DFT results

formula & space group & case & theory & remark & result \\
\hline
W6Ta5Ti & C2/m & - & PBEsol+U & - & density of states within about 0.4 eV of the Fermi energy 0.900 states/eV per atom \\
Ba3Au8Sn3 & C2/m & Cu substituting for Au (8-fold site), 4.17% Cu & PBEsol & - & density of states within about 0.4 eV of the Fermi energy 0.410 states/eV per atom \\
Sr2NiCuAs2 & P-6m2 & - & rev-vdW-DF2 & doubtful & density of states within about 0.4 eV of the Fermi energy 0.395 states/eV per atom \\
Ni9In2Sn & P4/mmm & Pd substituting for Ni (site 1 of 4), 1 in 36 & r2SCAN & doubtful: two programs disagree under PBEsol & density of states within about 0.4 eV of the Fermi energy 0.711 states/eV per atom; net μ_spin per cell 8.454 μ_B; highest spin moment of any atom 0.372 μ_B \\
Al2CuAu6 & Fmmm & germanium at the aluminum position, 1 of 6 replaced & r2SCAN & - & density of states within about 0.4 eV of the Fermi energy 0.287 states/eV per atom \\
RhSrAs & P213 & - & r²SCAN+SOC & - & density of states within about 0.4 eV of the Fermi energy 0.309 states/eV per atom \\
Al7Cu5Zr & C2 & neutral copper-site vacancy (next to 7 Al and 3 Cu), supercell of 26 atoms & LDA & - & density of states within about 0.4 eV of the Fermi energy 0.267 states/eV per atom \\
ZnPt9Hf2 & P4/mmm & palladium at the platinum position (site 2 of 4), 1 of 18 replaced & HSE06 & - & density of states within about 0.4 eV of the Fermi energy 0.409 states/eV per atom \\
Ir4Cu3CaO12 & Im-3 & iron at the copper position, 1 of 6 replaced & optB86b-vdW & doubtful: the average over energy may be far from the value at the Fermi level itself, and can even change the other way & density of states within about 0.4 eV of the Fermi energy 0.742 states/eV per atom \\
Pt7MgCa2P3 & I-4m2 & - & PBEsol & - & density of states within about 0.4 eV of the Fermi energy 0.324 states/eV per atom \\
Cu2Pd5Sb & Fmmm & bismuth at the antimony position, 1 of 4 replaced & PBEsol & - & density of states within about 0.4 eV of the Fermi energy 0.550 states/eV per atom \\
BiPd6Mg4Sb & C2/m & - & GAM & - & density of states within about 0.4 eV of the Fermi energy 0.347 states/eV per atom; mixing energy relative to Mg2Pd3Sb and Mg2Pd3Bi in the P-3m1 structure -0.241 meV atom⁻¹ \\
ZrMnCuS4 & Imma & arsenic at the sulfur position (next to 1 Cu, 1 Mn and 2 Zr), 1 of 16 replaced & PBEsol & - & density of states within about 0.4 eV of the Fermi energy 0.454 states/eV per atom; DOS spin polarization near EF 0.79 %; net μ_spin per cell 13.02 μ_B; highest spin moment of any atom 3.278 μ_B \\
RuLaMg & P31m & neutral hydrogen interstitial, supercell of 27 atoms & r2SCAN & - & density of states within about 0.4 eV of the Fermi energy 0.505 states/eV per atom \\
Ni2CuTeO6 & R3 & bismuth at the copper position, 1 of 4 replaced & r2SCAN & doubtful: the cells may differ in a second way, such as a distortion that only some of them made, so their differences needn't come from the stated change & density of states within about 0.4 eV of the Fermi energy 0.109 states/eV per atom \\
Y2Pd4InGe3 & C222 & - & r2SCAN & - & density of states within about 0.4 eV of the Fermi energy 0.522 states/eV per atom \\
Sc5SbTe5 & P-1 & neutral Te vacancy (site 3 of 3), 33-atom cell & HISS & - & density of states within about 0.4 eV of the Fermi energy 0.356 states/eV per atom \\
LaMn2GeSi & I4mm & - & PBEsol & - & density of states within about 0.4 eV of the Fermi energy 0.699 states/eV per atom; DOS spin polarization near EF -20.59 %; highest spin moment of any atom 1.887 μ_B \\
Co2CaSiGe & I4mm & neutral nitrogen interstitial, supercell of 25 atoms & r²SCAN+SOC & - & density of states within about 0.4 eV of the Fermi energy 0.464 states/eV per atom \\
Pd3Cu4 & R-3 & Zn substituting for Pd, 16.7% Zn & r2SCAN & doubtful: the average over energy may be far from the value at the Fermi level itself, and can even change the other way & density of states within about 0.4 eV of the Fermi energy 0.351 states/eV per atom \\
TiCu3S4 & I-42m & - & OFR2 & - & density of states within about 0.4 eV of the Fermi energy 0.733 states/eV per atom \\
Ti4Co7Ge6 & Im-3m & Ta substituting for Ti, 1 in 8 & optPBE-vdW & - & density of states within about 0.4 eV of the Fermi energy 0.819 states/eV per atom \\
Al4Cu3AgTi4 & Amm2 & neutral titanium-site vacancy (next to 2 Ag, 7 Al, 3 Cu and 4 Ti), supercell of 36 atoms & SCAN+rVV10 & - & density of states within about 0.4 eV of the Fermi energy 0.545 states/eV per atom; DOS spin polarization near EF 5.23 %; net μ_spin per cell 14.29 μ_B; highest spin moment of any atom 1.085 μ_B \\
WCu2O5 & C2/m & sulfur at the oxygen position (4-fold site), 1 of 20 replaced & PBEsol & - & density of states within about 0.4 eV of the Fermi energy 0.343 states/eV per atom; DOS spin polarization near EF -4.83 %; net μ_spin per cell 0.235 μ_B; highest spin moment of any atom 0.466 μ_B \\